Simulation summary

compound, system, functional, remark, back bonds broken per computational cell
"H-covered Ru(10-10) at a coverage of 4.4 H atoms/nm², starting from the clean surface", 0.92 nm² supercell, r2SCAN+rVV10, its electronic state is in doubt; r2SCAN+rVV10's magnetism here may be an artefact, 0
initially clean α-MoO3(010) surface after adsorption of 3.1 HBr molecules per nm², 1.29 nm² supercell, r2SCAN+rVV10, "a rebuilt layer, which a real surface needn't reach; the slab may be too thin", 5
"4H-SiC(000-1) slab whose top C atoms each carry one H, after adsorbing 24.4 O per nm²", 0.98 nm² supercell, r2SCAN+rVV10, "a rebuilt layer, which a real surface needn't reach; on the hexagonally stacked one of this polytype's two terraces", 36
"initially adsorbate-free anatase TiO2(001) with 10.9 × 10¹⁴ O atoms/cm² replaced, 2 F for each O", 1.28 nm² supercell, r2SCAN+rVV10, "a rebuilt layer, which a real surface needn't reach; the starting surface has a lower form", 1
rearranged fluorinated h-La2O3(0001) (with F) plus 1.7 nm⁻² of adsorbed HF, 1.20 nm² supercell, r2SCAN+rVV10, "a rebuilt layer, which a real surface needn't reach", 4
Cl-for-OH exchanged Si(111) (0.9 per nm²) starting from one OH on every top Si, 1.15 nm² supercell, r2SCAN+rVV10, -, 0
"initially bare Si0.5Ge0.5(100), with buckled dimers (p(2×2)), after adsorbing 9.8 H per nm²", 1.23 nm² cell, r2SCAN+rVV10, "a rebuilt layer, which a real surface needn't reach; one random arrangement of the alloy", 4
"α-cristobalite SiO2(101) surface, reconstructed and NH2-decorated, after 1.2 HF/nm² have adsorbed", 1.63 nm² supercell, r2SCAN+rVV10, "the surface is metastable, as it has a lower form", 0
"initially bare rutile SnO2(110), after replacing 3.1 O per nm² by S", 1.29 nm² supercell, r2SCAN+rVV10, sensitive to the slab's thickness, 0
initially clean α-Al2O3(1-102) surface after adsorption of 4.1 HF molecules per nm², 1.22 nm² supercell, r2SCAN+rVV10, -, 0
"diamond(100)-(2×1), with one H on each dimer atom, after adsorbing 2.0 O per nm²", 1.01 nm² supercell, r2SCAN+rVV10, "a rebuilt layer, which a real surface needn't reach", 1
"tungsten (110) surface with a half-monolayer (2×1) oxygen overlayer in threefold hollow sites, after adsorption of 7.1 chlorine atoms per square nanometer", 1.13 nm² supercell, r2SCAN+rVV10, "a rebuilt layer, which a real surface needn't reach", 8
"bare ZrN(100) following oxygen adsorption, 2.4 × 10¹⁴ cm⁻² O added", 0.84 nm² supercell, r2SCAN+rVV10, "a rebuilt layer, which a real surface needn't reach", 2
"O-covered Ir(111) at a coverage of 1.3 O atoms/nm², starting from the clean surface", 0.76 nm² supercell, r2SCAN+rVV10, -, 0
"initially bare NiSi(010), in the setting Pnma, whose b is the shortest axis, after adsorbing 7.1 S per nm²", 1.13 nm² cell, r2SCAN+rVV10, "a rebuilt layer, which a real surface needn't reach; the starting surface has a lower form", 6
"a rearranged form of bare C54-TiSi2(001), after adsorbing 7.7 O per nm²", 1.57 nm² cell, r2SCAN+rVV10, "a rebuilt layer, which a real surface needn't reach", 22
"bare GaAs(110) following bromine adsorption, 8.9 × 10¹⁴ cm⁻² Br added", 1.35 nm² supercell, r2SCAN+rVV10, "a rebuilt layer, which a real surface needn't reach", 14